{"compound": "a single Pd adatom on Pd(100)", "method": "GGA-PBEsol", "distance to the nearest Pd atom (at the easiest hop's saddle) [Å]": 2.48, "height above the clean surface's outermost atom (at the easiest hop's saddle) [Å]": 1.90, "Bader charge (at the easiest hop's saddle) [e]": 0.02, "magnitude of its Hirshfeld spin moment (at the easiest hop's saddle) [μB]": 0.00}
{"compound": "lone tungsten adatom on a pseudomorphic Pd monolayer film on Mo(110)", "method": "r2SCAN+rVV10", "remark": "the adatom is metastable, as it's lower once it enters or rearranges the surface; the added element's arrangement is assumed", "distance to the nearest Pd atom (at its lowest site) [Å]": 2.38, "height above the clean surface's outermost atom (at its lowest site) [Å]": 1.50, "Bader charge (at its lowest site) [e]": 0.70, "magnitude of its Hirshfeld spin moment (at its lowest site) [μB]": 1.44}
{"compound": "isolated Cu adatom on 1 ML pseudomorphic Pd/Cu(100)", "method": "r2SCAN+rVV10", "remark": "the added element's arrangement is assumed", "distance to the nearest Pd atom (at the easiest hop's saddle) [Å]": 2.41, "height above the clean surface's outermost atom (at the easiest hop's saddle) [Å]": 1.87, "Bader charge (at the easiest hop's saddle) [e]": 0.24, "magnitude of its Hirshfeld spin moment (at the easiest hop's saddle) [μB]": 0.00}